## hexagonal Mo<sub>3</sub>Se<sub>4</sub>Te<sub>2</sub> [P-6m2, #187]
DFT (LDA) results
remark: doubtful: it includes the strain energy of another functional's geometry
energy of formation: -0.55 eV per atom

## hexagonal Ca<sub>3</sub>Mg<sub>3</sub>In<sub>2</sub>Ga [P-62m, #189]
r2SCAN+SOC results
energy of formation: -0.42 eV per atom

## monoclinic SnSeTe [P2<sub>1</sub>/m, #11]
rev-vdW-DF2 results
energy of formation: -0.23 eV per atom

## CuAlTe2 [Ama2]
DFT-r2SCAN results
energy of formation: -0.39 eV per atom